Computed values

When SnPb₄Se₅ (space group R3̄m, rhombohedral) (uniaxially strained by -1.2% along [11̄00]) is calculated with HSE, the computed energy gap is 0.44 eV. We ran mBEEF on AuAg₂Te₂ (space group C2/m, monoclinic) (+1.2% equibiaxial strain in (010)) and found that its computed energy gap is 0.00 eV. When Mg₃RuPd₂Ge₃ (space group P6̄2m, hexagonal) is calculated with HSE12s, the computed energy gap is 0.00 eV. We ran QSGW on K₂O (space group P4₂/mnm, tetragonal) and found that its computed energy gap is 3.77 eV. When Zr₃TiSb₂As₂ (space group P6̄m2, hexagonal) (P3m1 ordering, 15% unlike pairs) is calculated with r²SCAN (remark: doubtful: a label or description may not fit the structure that was computed), the computed energy gap is 0.00 eV. When C5H8F4N2O (space group C2/c) (-0.75% biaxial strain in the (001) plane) is calculated with DFT-LDA, the computed energy gap is 3.97 eV. We ran HSE on Ba₃SSe₂ (space group Immm, orthorhombic) and found that its computed energy gap is 2.91 eV. We ran HSE12s on MnIr₂Ga₄ (space group R3̄m, rhombohedral) and found that its computed energy gap is 0.00 eV. When BaPbHgO₂Cl₂ (space group Cm, monoclinic) (lattice parameters set to BaPbHgO₂Br₂ values) is calculated with GGA-PBEsol, the computed energy gap is 2.79 eV. When MgCu₂SiS₂TeSe (space group P1, triclinic) is calculated with r²SCAN, the computed energy gap is 1.41 eV. We ran r2SCAN-L on PdPbI6 (space group R-3m) (-0.75% biaxial strain in the (0001) plane) and found that its computed energy gap is 0.00 eV. We ran mBEEF on NiZnC₄N₄ (space group P4₂/mcm, tetragonal) (at p = 6 GPa) and found that its computed energy gap is 3.21 eV.